Simulation summary

Task: estimate the r2SCAN ΔSCF on r2SCAN+rVV10 geometries result for a C atom (bonded to 2 H, N and C; one of 2 alike) of intact adsorbed HNEt2 on hydroxylated (1̄11) face of monoclinic-phase HfO₂ bearing 2.3 terminal and 2.3 bridging OH groups per square nanometer (θ = 0.76 nm⁻²) (remark: its lab check passed, but had no case like this).
Answer: C 1s binding energy (referenced to the vacuum level of the adsorbate-free surface, calibrated to one measured line) 290.72 eV

Task: estimate the r2SCAN ΔSCF on r2SCAN+rVV10 geometries result for a C atom (in C6H17HfN3; bonded to 3 H and N; 3.3 Å above the adsorbate-free surface's top heavy atom; one of 2 alike) of reacted Hf(NMe2)4 (split into C6H17HfN3 (on N and Si), H (on N) and C2H6N (on Si)) on bare β-Si3N4(10-10) (coverage 0.76 per nm²) (remark: its lab check passed, but had no case like this; other products may be lower).
Answer: C 1s binding energy (referenced to the vacuum level of the adsorbate-free surface, calibrated to one measured line) 291.56 eV

Task: estimate the r2SCAN ΔSCF on r2SCAN+rVV10 geometries result for a C atom (in C2H6Al; bonded to 3 H and C) of the adsorbed product of the step O-AlEt2* → O-AlHEt* + CH2=CH2 (earlier: AlEt3 monomer binds at O-H and loses Et as C2H6) on α-cristobalite SiO2(101) with 4.9 single silanols per nm² (coverage 0.61 per nm²) (remark: its lab check passed, but had no case like this; the product may have lower forms).
Answer: C 1s binding energy (referenced to the vacuum level of the adsorbate-free surface, calibrated to one measured line) 289.64 eV

Q: What does HSE06 ΔSCF on r2SCAN+rVV10 geometries give for a C atom (bonded to H, 2 C and Pt, and to Zr of the surface) of intact adsorbed Pt(MeCp)Me3 on hydroxylated monoclinic ZrO₂(1̄11) surface (4.5 bridging OH/nm²) (θ = 0.75 nm⁻²) (remark: its lab check passed, but had no case like this)?
A: The C 1s binding energy (referenced to the vacuum level of the adsorbate-free surface, calibrated to one measured line) is 289.29 eV.